First-principles data

intermetallic Pd2Pb [P63/mmc] was studied in HSEsol, where its electronic density of states near the Fermi level (within about 0.2 eV) equals 0.367 states/eV per atom.
Within r2SCAN+D3(BJ), 1T-HfTe2 is found to have an electronic density of states near the Fermi level (within about 0.2 eV) of 0.167 states/eV per atom and an average electron speed at the Fermi level of 3.626 10⁵ m/s.
Within DFT (PBEsol), intermetallic Nb6GaSn [Pm-3] is found to have an electronic density of states near the Fermi level (within about 0.2 eV) of 1.486 states/eV per atom.
Within optB88-vdW, intermetallic TaZn7 [Fm-3m] is found to have an electronic density of states near the Fermi level (within about 0.2 eV) of 0.298 states/eV per atom.
intermetallic Zr4Ti2WBi [Amm2] was studied in HSE12s, where its electronic density of states near the Fermi level (within about 0.2 eV) equals 0.540 states/eV per atom.
intermetallic CuPt2AgAl4 [Pmmm] was studied in HSE06 hybrid DFT, where its electronic density of states near the Fermi level (within about 0.2 eV) equals 0.178 states/eV per atom.
Sc2MnFeIr2Al2 [P-4m2] was studied in HSE06 hybrid DFT, where its electronic density of states near the Fermi level (within about 0.2 eV) equals 0.222 states/eV per atom, its spin polarization near the Fermi level equals 8.06 % and its maximum site-projected spin moment equals 4.001 Bohr magnetons.
Within rev-vdW-DF2, Hf2TaS4Se2 [Cm] is found to have an electronic density of states near the Fermi level (within about 0.2 eV) of 0.314 states/eV per atom.